First-principles data

DD-r²SCANH gives SrPdH6 (R-3m) (on the lattice of SrNiH6) a theoretical band gap of 2.94 eV.

SCAN+rVV10 predicts that Fe₃Pt₆Sc₂Zr (No. 12) (remark: doubtful: it includes the strain energy of another functional's geometry) has an E_f of -0.98 eV/atom.

HSE06 hybrid DFT predicts that Y2Sc2CSb2 (I4/mmm) (remark: doubtful: it includes the strain energy of another functional's geometry) has an E_f of -1.11 eV/atom.

r2SCAN meta-GGA predicts that Mg4OTe3 (R3m) has a D_calc of 3.689 g/cm^3, an average nearest-neighbour interatomic distance of 2.491 angstrom, a length of lattice vector a of 4.276 angstrom, a unit-cell parameter c of 42.30 angstrom and an O-site bond length averaged over the 4 nearest neighbours of 2.359 angstrom.

HISS predicts that BaSbO3 (R-3) (remark: doubtful) has an effective mass of electrons of 0.32 mₑ.

PET-OMAD-S+D3(BJ) (machine-learned potential) predicts that Ba2La4SO7 (R3m) (+3% biaxial strain in the (0001) plane) (remark: without LO-TO splitting) has a highest optical phonon frequency at Γ of 470 cm^-1.

DFT (PBEsol) gives Cu2GeS4 (I-42m) an average volume per atom of 18.6 A^3/atom.

PET-OMAD-S (machine-learned potential) predicts that ordered In₀.₅Al₀.₅P (No. 25) has a θD^el of 359.4 K.

HSE06 hybrid DFT predicts that Au₃Hf₂Li (No. 99) has a N(E) within ~0.2 eV of EF of 0.372 states/eV per atom.

WC gives ordered Mg₀.₅Cd₀.₅Se (No. 160) an average volume per atom of 27.0 A^3/atom.

HSE06 hybrid DFT gives CdCu₂SSe₃Sn (No. 8) a theoretical band gap of 0.82 eV.

r2SCAN meta-GGA gives AlB₇N₈ (No. 156) (+1% (0001) biaxial strain) a length of lattice vector a of 2.646 angstrom, a unit-cell parameter c of 17.34 angstrom, a D_calc of 3.392 g/cm^3, an average nearest-neighbour interatomic distance of 1.574 angstrom, a shortest B–neighbor distance in the first coordination shell of 1.531 angstrom and a maximum first-shell bond length around boron of 1.618 angstrom.